| Compound | Space group | Theory | Remark | Alloy formation enthalpy from the C2/m parent compounds Y$_{4}$Te$_{3}$S$_{4}$ and Y$_{4}$Te$_{3}$Se$_{4}$ [meV per atom] |
|---|---|---|---|---|
| Y$_{4}$Te$_{3}$Se$_{2}$S$_{2}$ | C2 | HSE | doubtful: it includes the strain energy of another functional's geometry | 12.38 |